Crystal & Space group & System & Theory & Result \\
\hline
HfGe$_{2}$O$_{6}$ & P4$_{2}$/mnm & temperature: 300 & Boltzmann equation in PET-MAD, on a structure that the potential relaxed and DFT didn't & off-diagonal fraction κ$_{OD}$/κ$_{L}$ at room temperature (phonon Boltzmann transport, MLFF) 4.05 %; MLIP-BTE ratio of four-phonon to total scattering for heat-conducting modes at room temperature 2.9 %; phonon MFP at 50% of cumulative κ$_{L}$ at room temperature from the Boltzmann transport equation with an MLIP 41.7 nm; lattice thermal conductivity along the a axis at room temperature from the Boltzmann transport equation with a machine learning interatomic potential 12.09 W/(m·K); lattice thermal conductivity along the b axis at room temperature from the Boltzmann transport equation with a machine-learning potential 12.09 W/(m·K); κ$_{L}$,c(300 K) from MLIP + phonon BTE 15.07 W/(m·K) \\
Tl$_{3}$NbS$_{4}$ & I-43m & - & r2SCAN & r2SCAN electronic dielectric constant 6.41 \\
Ca$_{5}$Au$_{4}$ & P2$_{1}$/c & - & r²SCAN+rVV10 & shear modulus 18 GPa; E-modulus 48 GPa \\
Lu$_{5}$Co$_{2}$B$_{6}$ & R-3m & - & r2SCAN & formation energy -0.56 eV atom⁻¹ \\
PbHfO$_{3}$(0001) surface & R-3 & - & r²SCAN+rVV10 & ionization potential (IP) 5.03 eV \\
Sr2CdWO6 & No. 14 & - & r2SCAN & B$_{0}$ 137 GPa \\
CuInSiTe$_{4}$ & I-4 & temperature: 300 & Boltzmann equation in PET-MAD, on a structure that the potential relaxed and DFT didn't & off-diagonal fraction κ$_{OD}$/κ$_{L}$ at room temperature (phonon Boltzmann transport, MLFF) 0.94 %; MLIP-BTE ratio of four-phonon to total scattering for heat-conducting modes at room temperature 11.0 %; phonon MFP at 50% of cumulative κ$_{L}$ at room temperature from the Boltzmann transport equation with an MLIP 110.5 nm; lattice thermal conductivity along the a axis at room temperature from the Boltzmann transport equation with a machine learning interatomic potential 4.02 W/(m·K); lattice thermal conductivity along the b axis at room temperature from the Boltzmann transport equation with a machine-learning potential 4.02 W/(m·K); κ$_{L}$,c(300 K) from MLIP + phonon BTE 6.04 W/(m·K) \\
MgCdSe$_{2}$ & Pna2$_{1}$ & - & r2SCAN & volume per atom 27.4 Å³/atom \\